Computed values

Sc2Cu2Ba4O9 in Fmmm by Boltzmann equation in r2SCAN+U => κ_C/(κ_P + κ_C) at room temperature (r2SCAN+U phonon BTE) 14.40 %, mean relative phonon linewidth at room temperature (BTE, r2SCAN+U) 3.79 %
Mn2Sr2O5 in Pbam by Boltzmann equation in r2SCAN+U => κ_C/(κ_P + κ_C) at room temperature (r2SCAN+U phonon BTE) 8.59 %, mean relative phonon linewidth at room temperature (BTE, r2SCAN+U) 2.19 %
sarcopside-type nickel(II) phosphate by Boltzmann equation in r2SCAN+U => κ_C/(κ_P + κ_C) at room temperature (r2SCAN+U phonon BTE) 4.00 %, mean relative phonon linewidth at room temperature (BTE, r2SCAN+U) 1.50 %
MnBa2O3 in C2/c by Boltzmann equation in r2SCAN+U => κ_C/(κ_P + κ_C) at room temperature (r2SCAN+U phonon BTE) 19.00 %, mean relative phonon linewidth at room temperature (r2SCAN+U) 3.9 %
Mn13Cu11O32 in C2/m by Boltzmann equation in r2SCAN+U => κ_C/(κ_P + κ_C) at room temperature (r2SCAN+U phonon BTE) 15.00 %, mean relative phonon linewidth at room temperature (BTE, r2SCAN+U) 2.10 %
NiGd2BaO5 in Immm by Boltzmann equation in r2SCAN+U => κ_C/(κ_P + κ_C) at room temperature (r2SCAN+U phonon BTE) 14.02 %, mean relative phonon linewidth at room temperature (r2SCAN+U) 5.2 %
zincochromite (zinc chromite) by Boltzmann equation in r2SCAN+U => κ_C/(κ_P + κ_C) at room temperature (r2SCAN+U phonon BTE) 1.00 %, mean relative phonon linewidth at room temperature (BTE, r2SCAN+U) 0.54 %
ilmenite-type manganese(II) titanate by Boltzmann equation in r2SCAN+U => κ_C/(κ_P + κ_C) at room temperature (r2SCAN+U phonon BTE) 6.00 %, mean relative phonon linewidth at room temperature (r2SCAN+U) 2.5 %
CuLiK2F6 in Fm-3m by Boltzmann equation in r2SCAN+U => κ_C/(κ_P + κ_C) at room temperature (r2SCAN+U phonon BTE) 14.95 %, mean relative phonon linewidth at room temperature (BTE, r2SCAN+U) 5.22 %
TcNiSb2O6 in C2/c by Boltzmann equation in r2SCAN+U => κ_C/(κ_P + κ_C) at room temperature (r2SCAN+U phonon BTE) 7.91 %, mean relative phonon linewidth at room temperature (BTE, r2SCAN+U) 2.04 %
TiAlLiO4 in Imma by Boltzmann equation in r2SCAN+U+rVV10 => κ_C/(κ_P + κ_C) at room temperature (r2SCAN+U phonon BTE) 8.14 %, smallest principal value of the lattice thermal conductivity tensor at room temperature from the Boltzmann transport equation with r²SCAN+U 7.58 W m⁻¹ K⁻¹, r2SCAN+U Boltzmann-transport phonon thermal conductivity anisotropy factor (highest/lowest direction) at room temperature 1.83, mean relative phonon linewidth at room temperature (BTE, r2SCAN+U) 2.85 %, average lattice thermal conductivity at room temperature (dispersion-corrected r2SCAN+U) 9.95 W m⁻¹ K⁻¹
pseudobrookite ferric titanate by Boltzmann equation in r2SCAN+U => κ_C/(κ_P + κ_C) at room temperature (r2SCAN+U phonon BTE) 7.59 %, mean relative phonon linewidth at room temperature (BTE, r2SCAN+U) 3.06 %
BaTbCuO5B in P4bm by Boltzmann equation in r2SCAN+U => κ_C/(κ_P + κ_C) at room temperature (r2SCAN+U phonon BTE) 11.19 %, mean relative phonon linewidth at room temperature (BTE, r2SCAN+U) 3.14 %
NiZnSi2O6 in C2/c by Boltzmann equation in r2SCAN+U => κ_C/(κ_P + κ_C) at room temperature (r2SCAN+U phonon BTE) 6.71 %, mean relative phonon linewidth at room temperature (BTE, r2SCAN+U) 1.77 %
rutile chromium dioxide in P42/mnm by Boltzmann equation in r2SCAN+U => κ_C/(κ_P + κ_C) at room temperature (r2SCAN+U phonon BTE) 0.46 %, mean relative phonon linewidth at room temperature (BTE, r2SCAN+U) 0.75 %
inverse spinel NFO in Imma by Boltzmann equation in r2SCAN+U => κ_C/(κ_P + κ_C) at room temperature (r2SCAN+U phonon BTE) 1.58 %, mean relative phonon linewidth at room temperature (BTE, r2SCAN+U) 1.15 %